First-principles data

Task: estimate the HSE06 with spin–orbit coupling result for electrons in the conduction band of rubidium tetraperoxotantalate (Rb₃Ta(O₂)₄) (space group I-42m).
Answer: thermoelectric power (TEP) at 900 K with doping of 1e+18 per cubic centimetre -776 μV/K, thermoelectric power (TEP) at 900 K with doping of 1e+19 per cubic centimetre -578 μV/K, thermoelectric power (TEP) at 900 K with doping of 1e+20 per cubic centimetre -381 μV/K and thermoelectric power (TEP) at 900 K with doping of 1e+21 per cubic centimetre -194 μV/K

Task: estimate the r2SCAN with spin–orbit coupling result for hole carriers in BaSb₂ (space group P2₁/m) (remark: The undoped crystal's own electrons and holes change the coefficient by 10 μV/K or more up to 10²⁰ per cm³ at 300 K, up to 10²⁰ at 600 K and up to 10²⁰ at 900 K, and the second set's often at heavier doping and lower temperature too. Those values, of which some even have their sign reversed, hang on the overlap, and on giving electrons and holes the same relaxation time. r2SCAN can close a real gap).
Answer: thermoelectric power (TEP) at 900 K with doping of 1e+20 per cubic centimetre -1 μV/K

Q: What does r2SCAN with spin–orbit coupling give for hole carriers in BiBa₂SbS₅ (space group Cmc2₁) (remark: The undoped crystal's own electrons and holes change the coefficient by 10 μV/K or more up to 10²⁰ per cm³ at 300 K, up to 10²⁰ at 600 K and up to 10²⁰ at 900 K, and the second set's often at heavier doping and lower temperature too. Those values hang on the gap, and on giving electrons and holes the same relaxation time. r2SCAN can close a real gap. HSE06 gives these bands a gap of 0.22 eV)?
A: The thermoelectric power (TEP) at 900 K with doping of 1e+21 per cubic centimetre is 44 μV/K.

Q: What does HSE06 with spin–orbit coupling give for electrons in the conduction band of MgBa₂F₆ (space group I4/mmm)?
A: The thermoelectric power (TEP) at 900 K with doping of 1e+18 per cubic centimetre is -605 μV/K, the thermoelectric power (TEP) at 900 K with doping of 1e+19 per cubic centimetre is -408 μV/K, the thermoelectric power (TEP) at 900 K with doping of 1e+20 per cubic centimetre is -222 μV/K and the thermoelectric power (TEP) at 900 K with doping of 1e+21 per cubic centimetre is -83 μV/K.

Task: estimate the r2SCAN with spin–orbit coupling result for hole carriers in Bi₂Sb₂Te₃Se₃ (space group R3m) (remark: The undoped crystal's own electrons and holes change the coefficient by 10 μV/K or more up to 10¹⁹ per cm³ at 300 K, up to 10²⁰ at 600 K and up to 10²⁰ at 900 K, and the second set's often at heavier doping and lower temperature too. Those values hang on the gap, and on giving electrons and holes the same relaxation time. r2SCAN usually makes a gap too narrow. HSE06 gives these bands a gap of 0.06 eV).
Answer: thermoelectric power (TEP) at 900 K with doping of 1e+18 per cubic centimetre 36 μV/K and thermoelectric power (TEP) at 900 K with doping of 1e+19 per cubic centimetre 56 μV/K

Task: estimate the r2SCAN with spin–orbit coupling result for electrons in the conduction band of Bi₂MgCaBa (space group Cmc2₁) (remark: The undoped crystal's own electrons and holes change the coefficient by 10 μV/K or more up to 10¹⁸ per cm³ at 300 K, up to 10¹⁹ at 600 K and up to 10²⁰ at 900 K, and the second set's often at heavier doping and lower temperature too. Those values hang on the gap, and on giving electrons and holes the same relaxation time. r2SCAN usually makes a gap too narrow. HSE06 gives these bands a gap of 0.11 eV).
Answer: thermoelectric power (TEP) at 900 K with doping of 1e+18 per cubic centimetre -17 μV/K

Q: What does r2SCAN with spin–orbit coupling give for electrons in the conduction band of Bi₂Sr₆O₁₁ (space group P1)?
A: The thermoelectric power (TEP) at 900 K with doping of 1e+18 per cubic centimetre is -575 μV/K, the thermoelectric power (TEP) at 900 K with doping of 1e+19 per cubic centimetre is -378 μV/K, the thermoelectric power (TEP) at 900 K with doping of 1e+20 per cubic centimetre is -191 μV/K and the thermoelectric power (TEP) at 900 K with doping of 1e+21 per cubic centimetre is -43 μV/K.

Task: estimate the HSE06 with spin–orbit coupling result for hole carriers in kawazulite (Bi₂Te₂Se).
Answer: thermoelectric power (TEP) at 900 K with doping of 1e+18 per cubic centimetre -14 μV/K

Task: estimate the HSE06 with spin–orbit coupling result for hole carriers in InSiS₃ (space group C2/m).
Answer: thermoelectric power (TEP) at 900 K with doping of 1e+18 per cubic centimetre 761 μV/K, thermoelectric power (TEP) at 900 K with doping of 1e+19 per cubic centimetre 562 μV/K, thermoelectric power (TEP) at 900 K with doping of 1e+20 per cubic centimetre 364 μV/K and thermoelectric power (TEP) at 900 K with doping of 1e+21 per cubic centimetre 166 μV/K

Task: estimate the HSE06 with spin–orbit coupling result for electrons in NaZnAs (space group P4/nmm).
Answer: thermoelectric power (TEP) at 900 K with doping of 1e+18 per cubic centimetre -491 μV/K, thermoelectric power (TEP) at 900 K with doping of 1e+19 per cubic centimetre -312 μV/K and thermoelectric power (TEP) at 900 K with doping of 1e+20 per cubic centimetre -184 μV/K

Task: estimate the r2SCAN with spin–orbit coupling result for hole carriers in Bi₄Te₅Se (space group C2/m) (remark: The undoped crystal's own electrons and holes change the coefficient by 10 μV/K or more up to 10²¹ per cm³ at 300 K, up to 10²¹ at 600 K and up to 10²¹ at 900 K, and the second set's often at heavier doping and lower temperature too. Those values, of which some even have their sign reversed, hang on the overlap, and on giving electrons and holes the same relaxation time. r2SCAN can close a real gap. HSE06 gives these bands no gap).
Answer: thermoelectric power (TEP) at 900 K with doping of 1e+21 per cubic centimetre 4 μV/K

Q: What does r2SCAN with spin–orbit coupling give for holes in Cu2ZrSeS2 (space group C2/m) (remark: The undoped crystal's own electrons and holes change the coefficient by 10 μV/K or more up to 10¹⁸ per cm³ at 600 K and up to 10¹⁹ at 900 K, and the second set's often at heavier doping and lower temperature too. Those values hang on the gap, and on giving electrons and holes the same relaxation time. r2SCAN usually makes a gap too narrow. HSE06 gives these bands a gap of 1.23 eV)?
A: The thermoelectric power (TEP) at 900 K with doping of 1e+18 per cubic centimetre is 48 μV/K.